First-principles data

| crystal | case | theory | remark | result |
|---|---|---|---|---|
| a-HfO₂ surface, F surface density 6.7 nm⁻² | etch step *HfF4 + *O + HF(g) + HF(g) → *HfF4-F + *O-H + HF(g) (HF splitting its H-F bond over HfF4 and O, with a second HF as the proton's relay), initial Hf site coordination: 3 O at 1.96/2.03/2.03 Å + 4 F at 2.16/2.18/2.25/2.43 Å, A_cell = 1.19 nm² | ωB97M-V//r2SCAN+rVV10 | not checked against measurements; a barrierless path may exist; a higher saddle may lie on the way; one patch of a glass that a learned potential made; one site of one small amorphous model; other bonds change too; the saddle covers only a later part of the step; the saddle may be that of another motion; the surface is metastable, as it has a lower form | overall barrier height with desorption, max(Ej − Ei) for state j after state i 1.02 eV |
| inward hopping of N atoms at the NiSi(111) surface with Ni/Si termination | axes b < a < c, the most weakly bound atom of an adsorbed layer of 5.2 N atoms/nm² (4 per cell), with the others left on the surface, from its most stable site up to 2.15 Å deep to that 2.15 to 4.3 Å deep | BEEF-vdW on rescaled rev-vdW-DF2 geometries | not checked against measurements; the layer reconstructs the surface, and other reconstructions may be lower | ZPE-uncorrected overall barrier 1.48 eV |
| Ir(111) with 3.9 F/nm² on the terrace | etch step *IrF3 + *F → IrF4(g) (the Ir is an adatom, and takes F from the terrace), 1.02 nm² slab cell | r2SCAN+rVV10 | not checked against measurements; a higher saddle may lie on the way; the open-shell product is less sure | overall barrier height with desorption, max(Ej − Ei) for state j after state i 3.16 eV |
| Re(0001) with 1.0 F/nm² on the terrace | etch step *Re + *F → ReF(g) (the Re is an adatom, and takes F from the terrace), 1.05 nm² slab cell | rev-vdW-DF2//r2SCAN+rVV10 | not checked against measurements; a higher saddle may lie on the way; the open-shell product is less sure | overall barrier height with desorption, max(Ej − Ei) for state j after state i 7.38 eV |